DFT results

r²SCAN+rVV10 gives a substrate-free Hf₀.₅Zr₀.₅O₂ film with a thickness of 8 cation layers, cut parallel to the (011) plane of the polar Pca21 crystal (P ∥ c, alternating Hf/Zr planes, 1 HF(ads)/37 Å² on each face) (remark: not checked against measurements; the bare film is only metastable; it may have no barrier to the lower form; sensitive to the arrangement of H; only metastable) an ionisation potential shift relative to the clean slab (measured from the bulk valence band maximum, averaged over the two faces) of 1.73 eV.

one-shot HSE06 on r²SCAN+rVV10 orbitals and geometries predicts that a substrate-free ZrO₂ film with a thickness of 8 cation layers, cut parallel to the (101) plane of the polar Pca21 crystal (c is the polar axis, O adatoms bound as peroxide, 1 per 37 Å² on each surface) (remark: not checked against measurements; the bare film is only metastable; it may have no barrier to the lower form; only metastable) has an ionisation potential shift relative to the clean slab (measured from the bulk valence band maximum, averaged over the two faces) of 0.49 eV.

HSE06 on r²SCAN+rVV10 geometries predicts that a substrate-free HfO₂ film with a thickness of 6 cation layers, cut parallel to the (100) plane of the polar Pca21 crystal (c-axis polarization, 3 H₂O added to each side of the slab, in-plane cell area 25 Å²) (remark: not checked against measurements; the bare film is only metastable; some molecules are loosely bound and turn easily; sensitive to the arrangement of H) has an ionisation potential shift relative to the clean slab (measured from the bulk valence band maximum, averaged over the two faces) of -1.61 eV.

one-shot HSE06 on r²SCAN+rVV10 orbitals and geometries predicts that a free-standing (-201) film of 6 cation layers cut from θ (C2/m) Al2O3 (indexed on a 11.8 × 2.9 × 5.6 Å cell, 2×1 cell, with 2 HF taken up on each face per 41 Å² cell) (remark: not checked against measurements; sensitive to the arrangement of H) has an ionisation potential shift relative to the clean slab (measured from the bulk valence band maximum, averaged over the two faces) of -1.75 eV.